First-principles data

formula & symmetry & case & theory & remark & surface energy [J/m2] & expt. \\
\hline
Zr3NbPd2 & P4/mmm & (101) surface, 12.7 Å film & PBEsol & - & 2.17 & - \\
(11$\bar{2}$0)-oriented trigonal Co$_2$BaF$_6$ surface & P$\bar{3}$1m, trigonal & slab thickness = 5.3 Å & HSE06 & - & 0.42 & - \\
(11$\bar{2}$0)-oriented rhombohedral ordered GeS$_{0.4}$Se$_{0.4}$Te$_{0.2}$ surface & R3m, rhombohedral & slab thickness = 5.9 Å & HSE12+SOC & doubtful: it includes the strain energy of another functional's geometry & 0.27 & - \\
(11$\bar{2}$0)-oriented hexagonal WCoP$_2$ surface & P6$_3$/mmc, hexagonal & slab thickness = 6.5 Å & N12 & - & 2.64 & - \\
(110)-oriented cubic AlMoWTi surface & F$\bar{4}$3m, cubic & slab thickness = 6.6 Å & SOGGA & doubtful: it includes the strain energy of another functional's geometry & 2.57 & - \\
(10$\bar{1}$0)-oriented trigonal CuNi$_2$Co$_2$ surface & P$\bar{3}$m1, trigonal & slab thickness = 4.3 Å & PBEsol & - & 2.87 & - \\
(110)-oriented monoclinic Zn$_2$Y$_3$Si$_4$ surface & C2/m, monoclinic & slab thickness = 11.3 Å & PBEsol & - & 1.41 & - \\
(100)-oriented tetragonal Rh$_2$CeB$_2$C surface & I4/mmm, tetragonal & slab thickness = 5.7 Å & r2SCAN & - & 2.21 & - \\
ZnTe & P42/mnm & (100) surface, 14.8 Å film & PBEsol & - & 0.20 & ZnTe (F-43m): surface energy 0.56 J/m² ((110) face, fracture energy, fracture experiments) \\
(11$\bar{2}$0)-oriented rhombohedral Ru$_4$WTi$_3$ surface & R$\bar{3}$m, rhombohedral & slab thickness = 4.3 Å & SevenNet-0 (machine-learned potential) & - & 1.31 & - \\
Pb2SeTe & P4/nmm & (100) surface, 8.9 Å film & LDA & doubtful: it includes the strain energy of another functional's geometry & 0.45 & - \\
(110)-oriented orthorhombic SnPd$_5$ surface & Cmme, orthorhombic & slab thickness = 9.1 Å & WC & doubtful: it includes the strain energy of another functional's geometry & 1.52 & - \\
GaAl2As2Sb & Imm2 & (010) surface, 18.5 Å film & LDA & doubtful: it includes the strain energy of another functional's geometry & 0.90 & - \\
(001)-oriented α-Cu$_2$BaS$_2$ surface & - & slab thickness = 20.4 Å & HSE06 & - & 0.61 & - \\
(100)-oriented orthorhombic ZrSc$_2$O surface & Cmmm, orthorhombic & slab thickness = 4.8 Å & HSE06 & doubtful: it includes the strain energy of another functional's geometry & 1.26 & - \\
(100)-oriented tetragonal Al$_8$Cu surface & I4/mmm, tetragonal & slab thickness = 8.4 Å & PET-OMAD-S (machine-learned potential) & - & 1.12 & - \\